First-principles data

S in place of Sc at the Σ11 (113)[11̄0] symmetric tilt boundary of an L1_2 Al₃Sc bicrystal, solute on the Sc site 0.8 Å away from the interface plane, boundary area of 1.11 nm² per solute atom by r²SCAN (remark: not checked against measurements; the solute relaxes over 1 Å off that site) => solute binding energy relative to a substitutional site in bulk Al₃Sc, negative if bound -1.66 eV